First-principles data

Q: What does DFT-HSE06 give for a near-interface N dangling bond back-bonded to two Si for Si$_3$N$_4$ on polar GaN faces (1.8 Å into the amorphous Si3N4 from interface 2, the N face, (000-1), of GaN against Si3N4, total charge +1, reaction: among the atoms of N-H + H on an anion, a step that breaks N-H, N-Si and N-H and forms N-H, N-Si and N-H) (remark: one path at one site in one model; not checked against measurements)?
A: The energy of the initial structure minus the summed energies of a lone neutral dangling bond, a gas-phase H$_2$ molecule and a hole at the GaN VB maximum is -4.84 eV and the E$_{FS}$ relative to isolated DB⁰ + H$_2$(g) + h⁺ at the GaN VBM is -5.77 eV.

Task: estimate the DFT-r2SCAN result for a near-interface N dangling bond back-bonded to three Ga atoms in Al$_2$O$_3$/GaN(0001) (1.1 Å into the GaN from interface 2, the N face, (000-1), of GaN against Al2O3, total charge +1, reaction: among the atoms of N-H + H on an anion, a step that breaks N-H and O-H and forms N-H, Al-O and O-H) (remark: one path at one site in one model; the reactants have a lower arrangement; not checked against measurements).
Answer: energy of the initial structure minus the summed energies of a lone neutral dangling bond, a gas-phase H$_2$ molecule and a hole at the GaN VB maximum -3.18 eV

Task: estimate the DFT-HSE06 result for a •N≡Ga3 center near the SiO$_2$ interface with polar GaN surfaces (0.9 Å into the GaN from interface 2, the N face, (000-1), of GaN against SiO2, total charge +1, reaction: N-H + H on an anion → bare N + H2) (remark: one path at one site in one model; the reactants have a lower arrangement; not checked against measurements).
Answer: energy of the initial structure minus the summed energies of a lone neutral dangling bond, a gas-phase H$_2$ molecule and a hole at the GaN VB maximum -5.17 eV

Q: What does DFT-HSE06 give for a near-interface N dangling bond back-bonded to three Ga atoms in Al$_2$SiO$_5$/GaN(0001) (1.1 Å into the GaN from interface 2, the N face, (000-1), of GaN against Al2SiO5, total charge +1, reaction: among the atoms of N-H + H on an anion, a step that breaks N-H, Al-O, O-H, O-Al, Al-O and Al-O and forms N-H, Al-O, O-Al, Al-O, O-Al and O-H) (remark: one path at one site in one model; an end point may not be fully relaxed; the path dips below its start; not checked against measurements)?
A: The energy of the initial structure minus the summed energies of a lone neutral dangling bond, a gas-phase H$_2$ molecule and a hole at the GaN VB maximum is -3.46 eV.